DFT results

layer of H adatoms on tetragonal MoSi$_2$(110) with Mo/Si termination, simulation cell of 1.25 nm² in the surface plane | harmonic free energies on RPBE//rev-vdW-DF2 (remark: not checked against measurements; rough, and ignores reactions) | coverage in equilibrium with 10 Pa of H$_2$ at 200 °C: 0.0 per nm² | coverage in equilibrium with 10 Pa of H$_2$ at 300 °C: 0.0 per nm² | coverage in equilibrium with 10 Pa of H$_2$ at 400 °C: 0.0 per nm²
Br-covered Mo$_5$Si$_3$(110) surface with Si termination (atomic Br adlayer), simulation cell of 1.01 nm² in the surface plane | harmonic free energies on RPBE//rev-vdW-DF2 (remark: not checked against measurements; rough, and ignores reactions) | coverage in equilibrium with 10 Pa of Br$_2$ at 200 °C: 7.0 per nm² | coverage in equilibrium with 10 Pa of Br$_2$ at 300 °C: 6.0 per nm² | coverage in equilibrium with 10 Pa of Br$_2$ at 400 °C: 6.0 per nm²
an adlayer of NH3 on Ni/Si-terminated NiSi(010) (axes b < a < c), 1.16 nm² cell | harmonic free energies on r2SCAN+rVV10//rev-vdW-DF2 (remark: not checked against measurements; rough, and ignores reactions) | coverage in equilibrium with 10 Pa of NH$_3$ at 200 °C: 0.9 per nm² | coverage in equilibrium with 10 Pa of NH$_3$ at 300 °C: 0.0 per nm² | coverage in equilibrium with 10 Pa of NH$_3$ at 400 °C: 0.0 per nm²